Simulation summary

FeCoB2 in Pmc21, (010) surface, 11.7 Å film
functional: DFT-PBEsol
net spin moment: 0.36 μB/atom

monoclinic CN3Nb2W2 in Pm, titanium atom occupying a tungsten lattice site (Ti_W) (next to 2 C and 4 N), 1-in-6 replacement
functional: PET-OMat-S (machine-learned potential)
substitutional energy: -2.23 eV

orthorhombic ordered Zr0.5Ti0.5O2 in Pmc21
functional: DFT (r2SCAN)
atomic volume: 18.5 Å³ per atom

orthorhombic ordered Hf0.25Ti0.75O2 in C222, neutral oxygen monovacancy (V_O) (site 2 of 3), calculated in a cell of 36 atoms
functional: optB88-vdW
calculated width of the largest electronic gap close to E_F: 2.290 eV
calculated E_gap (HOMO-LUMO): 0.000 eV

orthorhombic FeNi2Pt (110) in Imma, thickness t = 4.2 Å
functional: EAM (force field)
surface formation energy: 2.17 J/m2

monoclinic In6SSe5 in Cm
functional: PET-OMat-S+D3(BJ) (machine-learned potential)
Voigt–Reuss–Hill shear modulus: 15.22 GPa
Young's modulus E in the Hill approximation: 38.71 GPa
VRH Poisson's ratio: 0.272

tetragonal As2Sb2Zn4Zr in P4/mmm
functional: DFT-PBEsol
density of states within about 0.4 eV of the Fermi energy: 0.293 states/eV per atom

monoclinic AlAs2Ga2Sb (010) in Cm, thickness t = 6.3 Å
functional: hybrid DFT (HSE06)
electron affinity (EA): 4.54 eV

rhombohedral ordered Hg0.8Cd0.2Se0.2Te0.8 (11-20) in R3m, thickness t = 6.8 Å
functional: r2SCAN+rVV10
remark: doubtful: it includes the strain energy of another functional's geometry
surface formation energy: 0.29 J/m2

CSi2 in Imm2, (100) surface, 9.7 Å film
functional: PET-OMat-S (machine-learned potential)
surface formation energy: 1.57 J/m2

monoclinic Pb5Se6Sn (010) in C2/m, thickness t = 12.9 Å
functional: PBE+rVV10L
IP: 4.34 eV

orthorhombic Ba2O12PbSnTi4 in Amm2
functional: rSCAN
reciprocal of the direction-averaged inverse hole effective mass: 1.440 m₀